| compound | space group | case | theory | remark | surface energy [J/m2] |
|---|---|---|---|---|---|
| MnCo₈(0 0 1) surface | I4/mmm | 3.5 Å slab | HSE06 | doubtful: it includes the strain energy of another functional's geometry | 1.70 |
| Zr₂MoRh(1 1 0) surface | Fm3̄m | 6.9 Å slab | PET-MAD-S 1.6 (machine-learned potential) | - | 2.41 |